Computed values

Formula; Space group; Theory; Compression modulus [GPa]
GdCuAl; P6̄2m; r²SCAN; 85
RbCuSe₄; P2₁2₁2₁; r2SCAN+rVV10; 21
Hf2Ga3C4; P63/mmc; LDA; 202
Ca₂Co₃O₈; C2/m; r²SCAN; 152
Hf₃Ru₃GeAs₂; P6̄2m; r²SCAN; 210
La₅GeTe₄; I4/m; r2SCAN+rVV10; 60
Mg₈FeAl₁₅O₃₂; R3̄m; r²SCAN; 199
AsS₂; P2₁; r2SCAN+rVV10; 18